DFT results

| Formula | Space group | Case | Method | Remark | Result |
|---|---|---|---|---|---|
| C | Fd-3m | Li on C's site, charge +1, 2 unpaired electrons, Li relaxed off the site | PBEsol (partly with r2SCAN force constants) + T-matrix | not checked against measurements; leaves out scattering by the defect's spin or reorientation; from a small supercell, whose images affect the defect strongly; rough, as a distortion around the defect is nearly unstable | lowest resonant phonon-scattering frequency, sharp or broad, from the scattering phase shifts 7.1 THz |
| Si₃N₄ (amorphous, with F and NH, rearranged) | - | one impact of a neutral 35 eV Ar atom, normal incidence, aimed at a point 0.1 Å from the middle of the widest gap between the top atoms, trajectory passing 0.24 Å from H 1.7 Å below the top and 0.37 Å from N 2.5 Å below the top, slab at 0 K, depth measured down from the host's highest atom, negative above it | r2SCAN molecular dynamics | one trajectory, not a mean; a learned potential made the glass | projectile kinetic energy at 1 fs 35.05 eV; projectile kinetic energy at 6 fs 34.97 eV; projectile kinetic energy at 11 fs 33.83 eV; projectile kinetic energy at 16 fs 27.71 eV; projectile kinetic energy at 21.5 fs 15.73 eV; projectile kinetic energy at 22.5 fs 13.72 eV |
| rutile SnO₂ | - | Ni(Sn), charge -2, spin 1, about D2h symmetry, nucleus: Sn with 6 O at 2.01 to 2.10 Å, 3.14 Å from the atom with the most spin, mean of 2 alike | HSE06 | - | N↑ − N↓ in the atom's Voronoi cell 0.001 electrons; spin-up minus spin-down s occupation in the atom's PAW sphere -0.001 electrons; Np↑ − Np↓ in the atom's PAW sphere 0.001 electrons |
| vapor-phase ligand metathesis of HfF₄ with Ga(CH₃)₃ giving Hf(CH₃)F₃ and Ga(CH₃)₂F | - | - | ωB97M-V//ωB97X-D3(BJ) | not checked against measurements | reaction enthalpy ΔHr (298 K) 81.5 kJ mol⁻¹; molar Gibbs energy change on reaction at 100 °C and a pressure of 1 bar 72.8 kJ mol⁻¹; molar Gibbs energy change on reaction at 200 °C and a pressure of 1 bar 70.3 kJ mol⁻¹; molar Gibbs energy change on reaction at 300 °C and a pressure of 1 bar 67.7 kJ mol⁻¹; molar Gibbs energy change on reaction at 400 °C and a pressure of 1 bar 65.1 kJ mol⁻¹ |
| additional tungsten atom in the amorphous Si₄O₅N₂ matrix | - | q = +3 e, Fermi level in mid-gap, arithmetic mean over the global-minimum sites of the cells | HSE06 on r2SCAN geometries | not checked against measurements; a learned potential made the glass | formation energy with μ_W set to the energy of an isolated W atom 0.28 eV |
| an O vacancy with added Cl near the interface of amorphous HfO2 on amorphous SiO2 | - | 2.7 Å into the amorphous HfO2 from interface 1 | HISS | one site in one model; the glass itself may hold the carrier; the same calculation in HSE06 missed its lab check | Et − Ev (0/-1), a-HfO₂ 5.59 eV; Et − Ev (-1/-3), a-HfO₂ 5.84 eV |
| Pt_Ta substitutional defect in amorphous Ta₄N | - | average over sites | PBEsol on r2SCAN geometries | not checked against measurements; a learned potential made the glass; sites were chosen for an easy hop of the host's atom | dopant–vacancy pair binding energy, adjacent Ta vacancy, positive if attractive -0.06 eV; vacancy-mediated migration barrier into an adjacent Ta vacancy 1.35 eV; vacancy-assisted diffusion activation energy measured from the Ta self-diffusion value (difference of migration barriers, less the binding to the vacancy) 0.55 eV |
| monoclinic ZrO₂ | P2₁/c | Ge(Zr)-Si(Zr) associate, charge -2, C1 symmetry, local vibrational mode: the 3rd highest of 3, mainly a stretch of O-Si | HSE06 at r2SCAN's lattice | its lab check passed, but had no case like this; the structure may be metastable in r2SCAN | ω_harm 880 cm-1 |
| amorphous InGaZnO4 | - | O atom (bonded to 2 In and 2 Zn; 3.26 Å from the defect) at an O vacancy with one H 3.5 Å away (charge -1; as H on metal; the missing O was bonded to 3 In and 1 Zn; the metals nearest to the vacant site are Zn at 1.5 Å, Zn at 1.7 Å, Zn at 1.8 Å, Zn at 2.4 Å and Zn at 3.2 Å) | r²SCAN | not checked against measurements; a learned potential made the glass; metals trap two of the electrons, and in HSE06 such forms are almost never as stable as charge +1; includes a lasting rearrangement of the glass; without the cell's charged background, about 0.2 eV higher per unit of positive charge; with the core hole its sign may differ | initial-state O 1s core-level binding energy shift relative to the O average in the defect-free film -0.32 eV; initial-state O 1s core-level shift (CLS) from the same atom's binding energy in the pristine structure -0.23 eV |
| gas-phase protolytic release of MeCpH from MeCpPtMe3 by HCl, leaving Pt(CH₃)₃Cl | - | MeCpH: 1-methylcyclopentadiene | transition-state theory with Eckart tunneling on ωB97M-V//ωB97X-D3(BJ) | this method missed its lab check on rates; a lower saddle may exist | log10 of the reaction efficiency k/k_coll at 400 °C in the high-pressure limit -9.8 |
| Ca/Hf co-substituted wurtzite GaN with cation-site fractions of 8.33% Ca and 8.33% Hf | - | (0001) film, +2% biaxial strain, Ga₄₀Ca₄Hf₄N₄₈ SQS cell, homogeneous polarization switching via the h-BN-like structure | LDA | the same calculation in r2SCAN+rVV10 missed its lab check; real films switch at far lower fields | intrinsic switching field from the maximum slope of the energy path, forward 27.9 MV/cm; intrinsic coercive field from the maximum slope of the switching path, backward 27.0 MV/cm |
| GaP | - | Os(Ga), total spin moment of 0 μB in the +1 charge state and 1 μB in the 0 charge state | HSE06 | such values missed their lab check | emission FWHM at 0 K for electron capture in charge state +1 0.15 eV; emission linewidth at 0 K for hole capture by the 0 charge state 0.15 eV |